1. hydrolysis of the Si–O bond in the SiO$_{2}$ cluster model Si(OH)F$_{2}$-OSiH$_{3}$ by H2O in aqueous solution, no further explicit waters, etchant at 1 mol/L, associative path: PBE0-D3(BJ)/SMD//B3LYP-D4 (remark: this method missed its lab check) Gibbs free energy of association of the separated reactants into the reactant complex at 25 °C -1.5 kJ/mol, ΔG$_{TS1}$ relative to the sum of the isolated reactants (Si–O bond making, T = 25 °C) 34.6 kJ/mol, Gibbs free energy change for forming the intermediate adduct from the separated reactants at 25 °C 32.9 kJ/mol, ΔG(TS2, Si–O cleavage + H transfer) vs. separated reactants at 25 °C 116.5 kJ/mol, Gibbs energy ΔG of the post-reactive complex relative to the reactants at infinite separation (25 °C) 18.7 kJ/mol
2. HF$_{2}$⁻/NH$_{4}$⁺ etching of the Si-H bond of Si(OH)$_{3}$-H in water, 3 further explicit waters, etchant at 1 mol/L, its parts already together, associative path: DLPNO-CCSD(T)/CBS//B3LYP-D4 plus ωB97M-V/SMD solvation (remark: this method missed its lab check) Gibbs free energy of association of the separated reactants into the reactant complex at 25 °C 10.5 kJ/mol, ΔG$_{TS1}$ relative to the sum of the isolated reactants (Si–F bond making, T = 25 °C) 58.3 kJ/mol, Gibbs free energy change for forming the intermediate adduct from the separated reactants at 25 °C 27.7 kJ/mol, Gibbs free energy of TS2 (Si–H bond cleavage with H transfer) relative to the separated reactants at 25 °C 65.8 kJ/mol, Gibbs energy ΔG of the post-reactive complex relative to the reactants at infinite separation (25 °C) -85.1 kJ/mol
3. aqueous reaction Sc(OH)$_{2}$(H$_{2}$O)-OSi(OH)$_{3}$ + HCl (Sc–O cleavage, Sc silicate cluster model), 3 further explicit waters, etchant at 1 mol/L, its parts already together, a path on which the metal first binds the new group: r²SCAN-D4/SMD//B3LYP-D4 (remark: this method missed its lab check; includes the metal's uptake of water; the metal may hold too few waters; forms with a further bridge, which can be much lower, were left out) Gibbs free energy of association of the separated reactants into the reactant complex at 25 °C -94.3 kJ/mol, ΔG$_{TS1}$ relative to the sum of the isolated reactants (Sc–Cl bond making, T = 25 °C) -67.4 kJ/mol, G$_{rel}$ of the 1st intermediate (intact bond, new metal-bound group other than H2O, T = 25 °C, referenced to separated reactants) -86.2 kJ/mol, G$_{rel}$ of the 2nd TS (2 H transfers, T = 25 °C, zero at isolated reactants) -61.4 kJ/mol, relative Gibbs energy ΔG of INT2 (bond uncleaved, incoming non-water group bound to the metal, 25 °C, separated reactants as zero) -64.5 kJ/mol, free energy of the third transition state (Sc-O bond breaking) with respect to the isolated reactants at 25 °C -43.4 kJ/mol
4. the aqueous cleavage of the Si-O bond of Si(CH2CH2CF3)(CH3)2-OSiH3 (a cluster model of a silylated oxide or low-k film) by H3PO4, 3 further explicit waters, etchant at 1 mol/L, direct path with no adduct: ωB97M-V/C-PCM//B3LYP-D4 (remark: this method missed its lab check) Gibbs free energy of association of the separated reactants into the reactant complex at 25 °C 32.0 kJ/mol, free energy of activation (ΔG‡) measured from the separate reactants for replacing one Si-O bond by a new Si-O bond with 3 hydrogen transfers at 25 °C 111.0 kJ/mol, Gibbs energy ΔG of the post-reactive complex relative to the reactants at infinite separation (25 °C) 22.1 kJ/mol